Computed values

| Crystal | System | Theory | Remark | Largest harmonic wavenumber of the hydrogen vibrations [1/cm] | H Bader charge [e] |
|---|---|---|---|---|---|
| H interstitial in 5:1:3 (In:Ga:Zn) amorphous In-Ga-Zn oxide | q = -1, d(H–Zn) = 1.63 Å, d(H–In) = 2.00 Å, d_min(H···O) = 2.54 Å | r2SCAN meta-GGA | a learned potential made the glass; this method's wavenumbers just missed their lab check | 1511 | -0.44 |
| an O vacancy holding one H in amorphous InGaZnO4 | charge -1, with H bonded to Ga at 1.58 Å, Zn at 1.95 Å, and 2.72 Å from the nearest O | r2SCAN meta-GGA | a learned potential made the glass; this method's wavenumbers just missed their lab check | 1783 | -0.42 |
| H interstitial in 2:1:3 (In:Ga:Zn) amorphous In-Ga-Zn oxide | -1 charge state, H–In bond length 1.86 Å, shortest H···O distance 2.40 Å | r2SCAN meta-GGA | a learned potential made the glass; this method's wavenumbers just missed their lab check | 1341 | -0.46 |
| H interstitial in 3:2:1 (In:Ga:Zn) amorphous In-Ga-Zn oxide | q = -1, d(H–Zn) = 1.71 Å, d(H–In) = 1.86 Å, d_min(H···O) = 2.67 Å | r2SCAN meta-GGA | a learned potential made the glass; this method's wavenumbers just missed their lab check | 1574 | -0.44 |
| H interstitial in 2:2:1 (In:Ga:Zn) amorphous In-Ga-Zn oxide | q = -1, d(H–Zn) = 1.68 Å, d(H–Ga) = 1.69 Å, d_min(H···O) = 2.56 Å | r2SCAN meta-GGA | a learned potential made the glass; this method's wavenumbers just missed their lab check | 1587 | -0.43 |
| V_OH defect (one H inside an O vacancy) in a-In-Ga-Zn-O with In:Ga:Zn = 1:2:1 | q = -1, d(H–In) = 1.75 Å, 2.29 Å, d_min(H···O) = 2.56 Å | r2SCAN meta-GGA | a learned potential made the glass; this method's wavenumbers just missed their lab check | 1648 | -0.42 |
| H_i in a-Ga-Zn-O (Ga:Zn = 2:1) | q = -1, d(H–Ga) = 1.69 Å, 1.76 Å, d_min(H···O) = 2.39 Å | r2SCAN meta-GGA | a learned potential made the glass; this method's wavenumbers just missed their lab check | 1619 | -0.49 |
| H interstitial in 4:1:1 (In:Ga:Zn) amorphous In-Ga-Zn oxide | q = -1, d(H–In) = 1.82 Å, 2.12 Å, d_min(H···O) = 2.43 Å | r2SCAN meta-GGA | a learned potential made the glass; this method's wavenumbers just missed their lab check | 1403 | -0.38 |